First-principles data

We ran r2SCAN meta-GGA on Y<sub>2</sub>AgGa<sub>9</sub> (#123) and found that its width of hyperbolic range is 0.00 eV and its mean interband ε2 from 800 to 2500 nm is 66.